Calculated properties

According to r2SCAN meta-GGA, NaHgSbSe4 (I-4) has a density of 4.726 g/cm³, a mean distance to the nearest neighbour of 2.579 Å, a lattice constant a of 6.746 Å, a lattice constant c of 10.21 Å and a mean distance from the Se site to its 3 nearest neighbours of 2.685 Å.